Computed values

PbPuF6 in R-3m
functional: r2SCAN+U
magnitude of ms(Pu) with SOC: 3.35 μ_B
net spin moment μS from a spin-orbit calculation: 3.84 μB per formula unit

Ti2Nb4C3S3 in C2/c
functional: r2SCAN
mean net atomic charge of Ti from Bader analysis: 1.63 e
mean net atomic charge of Nb from Bader analysis: 1.57 e
mean net atomic charge of C from Bader analysis: -1.92 e
mean net atomic charge of S from Bader analysis: -1.26 e

hexagonal Hf6RuGa2 intermetallic in P-62m, No. 189
functional: r2SCAN
electric field gradient (EFG) Vzz at ruthenium nuclei: 16.2 ×10²¹ V/m²
ηQ(Ru): 0.00
magnitude of the Ru quadrupole coupling constant: 180 MHz
highest ν_NQR(Ru): 53.9 MHz
electric field gradient (EFG) Vzz at gallium nuclei: 10.1 ×10²¹ V/m²
ηQ(Ga): 0.00

NbVCo2 in P4/mmm
functional: r2SCAN
(ρλ)_max (worst transport axis): 14.5 ×10⁻¹⁶ Ω m²
current spin polarisation P: 4 %